We ran PET-OMat-S (machine-learned potential) on Mg2Sn2STe3 (space group P4mm) and found that its lowest optical phonon frequency at Γ (imaginary shown as negative) is -99.42 cm⁻¹.